Computed values

## monoclinic V<sub>8</sub>In (No. 12)
DFT-r2SCAN results
V/N: 14 A^3/atom

## orthorhombic Fe<sub>2</sub>GeO<sub>5</sub> (No. 63)
MACE-MPA-0 (machine-learned potential) results
V/N: 12 A^3/atom